Simulation summary

1. Si(100)-(2×1), with one Cl on each dimer atom, surface Si atom (bonded to Cl and 2 Si, and to O of the adsorbate; 1.9 Å below the adsorbate-free surface's top heavy atom) beside reacted HCOOH (inserted into a surface Si-Si bond), coverage 0.85 per nm²: HSE06 ΔSCF on r2SCAN+rVV10 geometries (remark: other products may be lower) core-level Si 2p3/2 binding energy (from the vacuum level of the adsorbate-free surface, calibrated to one measured line) 106.62 eV, core-level Si 2p3/2 binding-energy shift (relative to the substrate's own line) 1.55 eV
2. gaseous PH2(OSiMe3)⁻, doublet, anion of: (trimethylsiloxy)phosphine: ωB97X-D3(BJ) (remark: the ion is at best metastable) zero-point energy 3.525 eV
3. β-Si3N4(0001) with 6.0 Si-H and 6.0 NH per nm², band of the bend of SiH bonded to three N (the lower in wavenumber of 2 such; 15 modes per cell), simulation cell of 1.5 nm²: r2SCAN+rVV10 (remark: such values missed their lab check in r2SCAN+rVV10) harmonic wavenumber of the band's lowest mode 831 cm-1, harmonic wavenumber of the band's highest mode 889 cm-1, harmonic wavenumber (as seen by a field normal to the surface) 831 cm-1, harmonic wavenumber (as seen by a field parallel to the surface) 857 cm-1
4. gas-phase dissociation VCl3(NHMe) → VCl3 + NHMe: r2SCAN-D4//ωB97X-D3(BJ) (remark: not checked against measurements) bond dissociation energy at 0 K 3.06 eV
5. GeH2(OH)-SnH3 + HO2⁻ reaction in aqueous solution (Ge–Sn bond oxidation, GeSn cluster model), extra explicit H2O: 3, etchant: 1 mol/L, path: alternative to lowest found, mechanism: multistep oxidation: LC-ωPBE-D3(BJ)/SMD//B3LYP-D4 (remark: this method missed its lab check; rough, as a constrained structure stands in for a saddle) Gibbs energy barrier at 25 °C (largest rise from the reactants or any minimum reached first) 103.0 kJ/mol
6. a-InGaZnO4 at a low density of 5.24 g/cm³, Zn atom (bonded to 3 O and 1 H; to 4 O without the defect; 1.82 Å from the defect) at an O vacancy holding one H (charge -1; as H on metal; the missing O was bonded to 2 In, 1 Ga and 1 Zn; nearest metals Zn at 1.8 Å, Ga at 1.9 Å, In at 2.0 Å, In at 2.6 Å and In at 3.8 Å): HSE06 on r2SCAN geometries (remark: such values missed their lab check; a learned potential made the glass; it may ionize in a larger cell; metals trap two of the electrons, and in HSE06 such forms are almost never as stable as charge +1) quadrupole coupling C_Q of ⁶⁷Zn 29.3 MHz
7. aqueous-phase Si–N bond cleavage by H2O in the silicon nitride model cluster Si(OH)3-NHSiF3, 3 additional explicit water molecules, pure water, associative mechanism: ωB97M-V/SMD//B3LYP-D4 (remark: this method missed its lab check; ωB97M-V's Si-N barriers are far below those from measured etch rates) gas-phase electronic part of the Gibbs energy barrier at 25 °C 19.7 kJ/mol, continuum solvation part of the Gibbs energy barrier at 25 °C 5.9 kJ/mol, zero-point part of the Gibbs energy barrier at 25 °C 8.4 kJ/mol, thermal enthalpy part of the Gibbs energy barrier at 25 °C -6.2 kJ/mol, entropic (-TΔS) part of the Gibbs energy barrier at 25 °C 59.0 kJ/mol
8. amorphous In-Ga-Zn oxide (In:Ga:Zn = 2:2:1), O atom (bonded to 2 In and 1 Ga; 3.85 Å from the defect) at interstitial H (charge +1; as a hydroxyl; nearest metals Ga at 2.3 Å, Ga at 2.5 Å, Zn at 2.6 Å, In at 2.7 Å and Zn at 3.2 Å): DFT (r2SCAN) (remark: not checked against measurements; a learned potential made the glass; without the cell's charged background, about 0.2 eV higher per unit of positive charge; with the core hole its sign may differ) initial-state O 1s binding-energy shift (relative to its element's mean in the defect-free film) -0.29 eV, initial-state O 1s binding-energy shift (relative to the same atom without the defect) 0.00 eV
9. CCC adspecies on the Si termination of C54 TiSi2(111): r2SCAN+rVV10//rev-vdW-DF2 (remark: the same calculation in rev-vdW-DF2 missed its lab check; the surface itself rearranges) formation energy (against CH4(g) and H2(g)) 5.71 eV
10. Zn(hfac) adsorbed on Ru(0001), hfac: hexafluoroacetylacetonate: r2SCAN+rVV10//rev-vdW-DF2 (remark: the same calculation in rev-vdW-DF2 missed its lab check; some starts fell apart, so it may be short-lived) formation energy (against Zn(s), H2O(g), CH4(g), HF(g) and H2(g)) 7.49 eV
11. Sn on the Ni site at the (110) twin boundary in MnP-type NiSi, 1 solute atom per 0.68 nm²: DFT-PBEsol (remark: not checked against measurements) segregation energy from a substitutional site in bulk NiSi (negative if bound) (most stable site) -0.77 eV
12. HN(CH3)2* → N(CH3)2* + H* on Al/Ir-terminated IrAl(110): RPBE//rev-vdW-DF2 activation barrier from the adsorbed reactant 1.02 eV, energy of the transition state relative to the gas-phase reactant 0.56 eV
13. ScBr3* → ScBr2* + Br* on Al/Sc-terminated Al3Sc(111): optB88-vdW//rev-vdW-DF2 (remark: this method puts whole depositions too far uphill) reaction energy (each species adsorbed separately) 0.70 eV
14. isolated neutral Cd–Ta atom pair, lowest-energy electronic solution found, vs. two non-interacting atoms: scalar-relativistic PBE0 (remark: not checked against measurements; lacks spin-orbit coupling, which matters here) interaction energy (1.8 Å apart) 9.670 eV, interaction energy (2 Å apart) 4.288 eV, interaction energy (2.2 Å apart) 1.702 eV, interaction energy (2.4 Å apart) 0.504 eV, interaction energy (2.6 Å apart) -0.040 eV, interaction energy (2.8 Å apart) -0.262 eV
15. AlN(0001), with NH2 on three in four of the top Al atoms and NH3 on the rest, after replacing 3.0 NH2 per nm² by F, reaction NH2(surface) + HF(g) → F(surface) + NH3(g), 1.00 nm² cell: RPBE//r2SCAN+rVV10 (remark: not checked against measurements; the polar slab has an unscreened field) mean reaction energy (from zero up to this coverage) -1.85 eV, mean reaction energy (from 1.0 per nm² up to this coverage) -1.80 eV
16. reaction of the HF2⁻ anion with NbO(OH)2–ONbO(OH)2 (model compound for Nb2O5) that cleaves the Nb–O linkage in water, 3 additional explicit water molecules, 1 M etchant, pathway in which the metal first binds the incoming group: r2SCAN-D4/SMD//B3LYP-D4 (remark: this method missed its lab check; includes the metal's uptake of water; the metal may hold too few waters; forms with a further bridge, which can be much lower, were left out) Gibbs energy of the reactant complex relative to the separated reactants (25 °C) -20.4 kJ/mol, Gibbs energy of the first intermediate relative to the separated reactants (with the bond whole and a new group other than water on the metal, 25 °C) -68.7 kJ/mol, Gibbs energy of the second transition state relative to the separated reactants (Nb-F forms, 25 °C) -39.3 kJ/mol, Gibbs energy of the second intermediate relative to the separated reactants (with the bond whole and a new group other than water on the metal, 25 °C) -92.3 kJ/mol, Gibbs energy of the third transition state relative to the separated reactants (H transfer, 25 °C) -59.0 kJ/mol, Gibbs energy of the third intermediate relative to the separated reactants (with the bond whole and a new group other than water on the metal, 25 °C) -69.1 kJ/mol
17. Mo((CH3)3CNH2)(NH) adsorbed on Mo/N-terminated β-Mo2N(001): r2SCAN+rVV10//rev-vdW-DF2 (remark: the same calculation in rev-vdW-DF2 missed its lab check) formation energy (against Mo(s), CH4(g), NH3(g) and H2(g)) 2.18 eV
18. layered hexagonal polymorph of AlN (kept unbuckled) containing 8.33% zinc in its cation sublattice and 8.33% oxygen in its anion sublattice, 0 GPa, Al44Zn4N44O4 quasirandom supercell, single configuration: DFT (r2SCAN) (remark: the same calculation in HSE06 missed its lab check) calculated band gap (counting any defect levels) 3.58 eV
19. α-cristobalite SiO2(101) with 4.9 single silanols per nm², surface O atom (bonded to H and Si, and to Hf of the adsorbate; donating an H bond to O; 0.1 Å above the adsorbate-free surface's top heavy atom) beside the adsorbed product of the step O-Hf(NEtMe)3* + glycol → O-Hf(NEtMe)2(OCH2CH2OH)* + HNEtMe (earlier: Hf(NEtMe)4 binds at O-H and loses NEtMe as HNEtMe), coverage 0.61 per nm²: r2SCAN+rVV10 (remark: the product may have lower forms) bond length O-H 0.99 Å, bond length O-Si 1.64 Å, bond length O-Hf (to the adsorbate) 2.43 Å, hydrogen-bond length from H to its acceptor (donated to O) 1.74 Å
20. reaction of the HF2⁻ anion with Ge(SiH3)(OH)2–SiH3 (model compound for SiGe) that cleaves the Ge–Si linkage in water, extra explicit waters: 4, etchant: 1 M, mechanism: associative, path: alternative to the lowest found: ωB97M-V/C-PCM//B3LYP-D4 (remark: this method missed its lab check; ωB97M-V's barriers for Ge and SiGe are far above those from measured etch rates) Gibbs energy barrier at 25 °C (largest rise from the reactants or any minimum reached first) 133.1 kJ/mol
21. 4H-silicon carbide, Sc substituting for Si, at the k site of Si, total magnetic moment 1 μ_B for q = 0 and 0 μ_B for q = -1: DD-r2SCAN (remark: such barriers missed their lab check, and real ones can be far lower) Marcus capture barrier (hole capture at charge -1) 0.03 eV
22. adsorbate-free W(110) surface, ordered monolayer of the thiol C6H5F9S (R-SH → RS* + ½ H2, R = 1H,1H,2H,2H-perfluorohexyl), molecular coverage 3.54 nm⁻², 1 per periodic cell: rev-vdW-DF2 (remark: this kind of calculation missed its lab check; such changes were mostly too negative) change in work function on coating -0.28 eV
23. surface product of Ru(tmm)(CO)3 + O-H* → O-Ru(CO)3(tmm·H)* on a-Ta2O5 with 4.7 OH sites per square nanometer, reaction Ru(CO)3(tmm·H)* + H2 → RuH(CO)3(tmm·H)* + H* (with that H on an atom that held the fragment, and then RuC7H8O3 leaves to the gas), supercell area of 1.27 nm²: rev-vdW-DF2//r2SCAN+rVV10 (remark: not checked against measurements; one patch of a glass that a learned potential made; the slab has a lower form) activation barrier (from the adsorbed state) 1.06 eV, transition-state energy (relative to the separated reactants) 0.80 eV, reaction energy (from the separated reactants to the adsorbed products) -0.80 eV, reaction energy (from the separated reactants to the separated products) 0.13 eV, desorption energy of the gaseous product 0.93 eV
24. F(ads) on Mo(111): rev-vdW-DF2 shortest bond from adsorbate F to surface Mo 1.89 Å
25. wurtzite ZnO with Cd on 16.7% of the cation sites, stress-free, one quasi-random Zn40Cd8O48 cell: DFT (LDA) (remark: not checked against measurements; the gap is narrow, which makes responses unsure) longitudinal sound speed along c at open circuit 6.11 km/s
26. Sc-doped tetragonal (P42/nmc) HfO2 with Sc on 6.25% of cation sites and compensating vacancies on 1.56% of O sites, in-plane lattice fixed to the polar phase's (001) plane at -3% biaxial strain, most stable orientation of this phase, one Hf30Sc2O63 special quasirandom structure: DFT-PBEsol (remark: not checked against measurements) mean optical permittivity 5.17
27. F-terminated α-Al2O3(0001) (10.2 F/nm²), reaction Al* + F* + SiH4(g) → AlH* + SiH3F(g) at a top Al atom (originally bonded to 3 F and 3 O), with surface reconstruction, 1.37 nm² surface cell: HSE06-D3(BJ)//r2SCAN+rVV10 (remark: not checked against measurements; a state may be metastable; the starting site has a lower form; the surface has many rebuilt forms, and lower ones may exist) reaction energy of the ligand's uptake 0.64 eV
28. m-ZrO2 (-111) slab in vacuum (P21/c, 6 cation layers), clean surface: r2SCAN+rVV10 (remark: not checked against measurements) mean cation Bader charge in cation layer 1 (counted from the surface, mean of both faces) 2.64 e, mean cation Bader charge in cation layer 2 (counted from the surface, mean of both faces) 2.68 e, mean cation Bader charge in cation layer 3 (counted from the surface, mean of both faces) 2.68 e
29. a-HfO2 (6.7 OH/nm²), reaction C2H5O* + H2 → EtOH + H* at a full inhibitor layer of ethanol (bound by EtOH + OH* → C2H5O* + H2O; 5.9 per nm²), supercell area of 1.19 nm²: r2SCAN+rVV10 (remark: one patch of a glass that a learned potential made; the reference surface relaxed to a lower form) H-O distance at the transition state (a bond that the reaction forms) 1.18 Å, H-Hf distance at the transition state (a bond that the reaction forms) 2.05 Å, H-H distance at the transition state (a bond that the reaction breaks) 1.08 Å, O-Hf distance at the transition state (a bond that the reaction breaks) 2.24 Å, lower bound on the transition state's imaginary frequency 850 cm-1, zero-point correction to the transition-state energy (relative to the separated reactants) 0.12 eV
30. breaking of the Sn-O bond in a cluster model of SnO2, Sn(OH)3-OSn(OH)3, on reaction with HF in the aqueous phase, 3 additional explicit water molecules, 1 M etchant, pathway in which the metal first binds the incoming group: PBE0-D3(BJ)/SMD//B3LYP-D4 (remark: this method missed its lab check; includes the metal's uptake of water; the metal may hold too few waters; forms with a further bridge, which can be much lower, were left out) Gibbs energy of the reactant complex relative to the separated reactants (25 °C) -60.9 kJ/mol, Gibbs energy of the first transition state relative to the separated reactants (Sn-F forms and 2 H transfers, 25 °C) -37.4 kJ/mol, Gibbs energy of the intermediate relative to the separated reactants (with the bond whole and a new group other than water on the metal, 25 °C) -92.3 kJ/mol, Gibbs energy of the second transition state relative to the separated reactants (Sn-O breaks, 25 °C) -48.4 kJ/mol, Gibbs energy of the product complex relative to the separated reactants (25 °C) -69.5 kJ/mol
31. Pbca ZrO2 doped with 6.25% Y on the cation sublattice, with 1.56% charge-compensating plus 3.12% uncompensated vacancies on the O sublattice, 0 GPa, Zr30Y2O61 quasirandom supercell, single configuration: r2SCAN+rVV10 (remark: not checked against measurements) shortest edge of the pseudocubic cell 5.046 Å, middle edge of the pseudocubic cell 5.095 Å, longest edge of the pseudocubic cell 5.260 Å
32. the reaction RhF6(g) + Al(CH3)3(g) + 3 H2(g) → RhAl(s) + 3 CH3(g) + 6 HF(g): r2SCAN+rVV10//rev-vdW-DF2 (remark: this method missed its lab check, putting depositions too far uphill) electronic reaction energy -4.76 eV, reaction free energy with each gas at 1 bar (200 °C) -7.41 eV, reaction free energy with each gas at 1 bar (300 °C) -7.99 eV, reaction free energy with each gas at 1 bar (400 °C) -8.55 eV